Computed values

Within HSE06, CsFO₃Te (P2₁/c) is found to have a calculated band gap of 4.5 eV.

I₈In₆Mg₃SnTe₆ (P3m1) was studied in HSE06, where its calculated least direct gap equals 1.58 eV and its calculated band gap with spin-orbit coupling equals 1.37 eV.